Computed values

Compound & Space group & Case & Functional & Result \\
\hline
monoclinic Cs4Li3AgTi2Te8 & No. 5 & -1% biaxial strain in the (001) plane & PBEsol & volume 34.6 Å³ per atom \\
MnCoNiAu6 & Cm & - & r2SCAN+rVV10 & density of states within about 0.2 eV of the Fermi level 0.477 states/eV per atom; spin polarisation near the Fermi level -36.82 %; largest spin moment on one atom 4.278 μB \\
hexagonal Ti4Al3 & No. 191 & - & HSE06 & elastic constant C33 226.9 GPa; elastic constant C44 102.9 GPa; Poisson's ratio (Hill average) 0.169; longitudinal speed of sound in a polycrystal 8.123 km/s; transverse speed of sound in a polycrystal 5.125 km/s; elastic Debye temperature 665.3 K \\
MnV2B4 & Immm & - & PBEsol & volume 8.2 Å³ per atom \\
monoclinic BaAl2ZrO6 & No. 14 & - & PBEsol & computed smallest direct gap 3.976 eV \\
P4SO6 & P21/c & - & r2SCAN+D3(BJ) & lattice constant a 8.195 Å; lattice constant b 9.099 Å; lattice constant c 9.460 Å; density 2.372 g/cm³; mean distance to the nearest neighbour 1.648 Å; β of the conventional cell 90.11 ° \\
tetragonal CaRuO4 & No. 141 & - & MACE-MPA-0 (machine-learned potential) & energy of formation -1.75 eV per atom \\
orthorhombic MnFeCo2Pb2 & No. 26 & on the lattice of MnFeCo2Ge2 & r2SCAN & net moment 1.22 μB per atom \\